DFT results

| compound | symmetry | case | theory | theoretical band gap [eV] |
|---|---|---|---|---|
| Zr6AlC | R-3 | on the lattice of Zr6AlO | HSE06 | 0.00 |
| TaW3 | Immm | -1% biaxial strain in the (001) plane | r2SCAN | 0.00 |
| ordered Zn0.4Cd0.6S0.6Te0.4 | C2 | - | HSE06 | 1.87 |
| CdHf3N4 | Pm-3m | - | r2SCAN | 0.00 |
| CsI2In | R-3m | - | M06-SX | 3.25 |
| IrRhSb2Ti2 | P-4m2 | - | PBEsol | 0.79 |
| ordered In0.5Al0.5P0.25As0.75 | R3m | +1.12% shear strain between [1-100] and [11-20] | HSE06 | 1.47 |
| ordered In0.75Ga0.25P0.75Sb0.25 | R3m | -1.5% uniaxial strain along [1-100] | r2SCAN | 0.36 |
| Ba2K5S6Y | C2/m | - | DD-r²SCANH | 3.19 |
| Al2SSe2 | Cc | - | HSE06 | 3.69 |
| CsScTe2 | Ama2 | - | B3PW91 | 2.70 |
| ordered Ba0.5Ca0.5Ag2Sn2 | Cmmm | - | HSE12s | 0.00 |